We ran DFT (r2SCAN) on an O atom (neighbours Ga at 1.81 Å (which has 4 O), Ga at 1.88 Å (4 O), In at 2.18 Å (4 O); 3.3 Å from the defect) at an O vacancy holding one H (charge 0; as H on metal; the missing O was bonded to 2 In and 1 Zn; nearest metals In at 1.9 Å, In at 2.3 Å, Zn at 2.4 Å, In at 3.2 Å and Zn at 3.3 Å) in amorphous InGaZnO4 of low density (5.53 g/cm³) (remark: a learned potential made the glass; this form is never the stable one in HSE06) and found that its site-projected s spin magnetisation (PAW sphere) is 0.006 electrons and its atomic p spin population (PAW sphere) is 0.033 electrons.